{"formula": "scandium cobalt germanide Sc3CoGe3", "sg": "Pnma", "xc": "DFT-PBE", "total magnetic moment per atom [μB/atom]": 0.00}